Calculated properties

| compound | symmetry | case | method | remark | result |
|---|---|---|---|---|---|
| Pb2HfSnO6 | I4mm | at 4 GPa | DFT (PBEsol) | - | relative change in volume ΔV/V0 -2.458 % |
| ScCuSTe | Pmm2 | uniaxial strain ε = -1% along [001] | DFT (PBEsol) | without LO-TO splitting | highest-frequency Γ mode without LO–TO splitting 397 cm-1 |
| Hf5MoCN5 | P3m1 | at 8 GPa | DFT (PBE) | - | density of states N(E) averaged over approximately EF ± 0.4 eV 0.357 states/eV per atom |
| Ca4Cr3O10 | I4/mmm | - | PBE+U | - | max. atomic spin moment ms 2.360 μ_B |